Computed values

According to vdW-DF-cx, Sr2LaNbO6 (space group C2/m) (remark: doubtful) has a conduction-band effective mass of 0.85 mₑ. According to r²SCAN-L, ZnLuNO (space group Pmma) has a conduction-band effective mass of 0.25 mₑ. At the r²SCAN+D3(BJ)-ATM level, RbMgSbI6 (space group P312) shows a conduction-band effective mass of 1.09 mₑ. According to DFT (r2SCAN), BSiGeP (space group Cc) (remark: doubtful) has a conduction-band effective mass of 0.33 mₑ. According to DFT (r2SCAN), ScIn5N6 (space group P3m1) has a conduction-band effective mass of 0.10 mₑ. At the r²SCAN+D3(BJ) level, SiWO5 (space group C2/c) shows a conduction-band effective mass of 1.05 mₑ. According to r²SCAN+D3(BJ)-ATM, Na3YP2O8 (space group C2/m) has a conduction-band effective mass of 0.51 mₑ. According to optB88-vdW, SrGa2S2Se2 (space group Cccm) has a conduction-band effective mass of 0.43 mₑ.